* Si(111) surface with each topmost Si atom bonded to one H atom, etch step (*Si)3Si• + CF3I(g) → (*Si)3SiI + CF3(g) (the dangling bond taking I from CF3I), supercell cross-section 1.15 nm²: rev-vdW-DF2//r2SCAN+rVV10 (remark: not checked against measurements) reactant adsorption energy (negative if bound) -0.34 eV, ΣE(isolated products) − ΣE(isolated reactants) -0.63 eV, reaction energy from separated reactants to adsorbed products -0.78 eV, E_des of the gaseous product 0.15 eV